DFT results

AuGaZr(110) [F-43m], film thickness 8.8 Å by r2SCAN meta-GGA -> average distance from each atom to its closest neighbor 2.652 angstrom, geometric slab thickness excluding atomic radii 6.677 angstrom, shortest interatomic distance 2.609 angstrom
ScIrCoB2 [I-4m2], neutral Ir vacancy, 25-atom cell by DFT-LDA (remark: doubtful: the average over energy may be far from the value at the Fermi level itself, and can even change the other way) -> mean density of states in a window of roughly ±0.4 eV centred on E_F 0.532 states/eV per atom
CsF12RbTc2 [R-3m] by DFT-LDA (remark: doubtful: it includes the strain energy of another functional's geometry) -> energy of mixing ΔE_mix (reference states: CsTcF6 and RbTcF6, both in space group R-3m) 1.517 meV/atom
CoPSc(010) [Pnma], film thickness 3.7 Å by r2SCAN meta-GGA -> VBM depth below vacuum 3.35 eV
SrCaF2 [R-3m], (10-10) surface, 11.8 Å film by r²SCAN+SOC -> mean density of states in a window of roughly ±0.2 eV centred on E_F 0.300 states/eV per atom
N4TaZr4(001) [I4/m], film thickness 9.2 Å by HSE06 hybrid DFT -> mean density of states in a window of roughly ±0.2 eV centred on E_F 0.239 states/eV per atom
Heusler AlCu2Hf [Fm-3m], Cu-site Au, on 1 of 16 sublattice sites by r²SCAN+SOC -> mean density of states in a window of roughly ±0.4 eV centred on E_F 0.280 states/eV per atom
Cd5Se6Te2Zn3 [R3m], Zn-site In (site 1 of 3), on 1 of 9 sublattice sites by DFT-LDA (remark: doubtful: it includes the strain energy of another functional's geometry) -> substitution energy E_sub 0.38 eV